Task: estimate the r²SCAN result for CaCoB2 in Pnma.
Answer: G 86 GPa and elastic modulus 208 GPa

Task: estimate the r²SCAN result for Al1 Hf9 Si4 in I4/mcm.
Answer: ρ 11.05 g/cm³, E_hull (compound itself excluded from the hull) 68 meV per atom, cohesive energy 6.36 eV atom⁻¹ and density of states at the Fermi energy 0.69 per eV per atom

Task: estimate the r2SCAN+U result for Cs3 Mo1 O5 in Ibam.
Answer: bulk modulus B 24 GPa

Q: What does r2SCAN+U give for HgMoO4 in I41/a?
A: The calculated band gap E_g is 2.09 eV.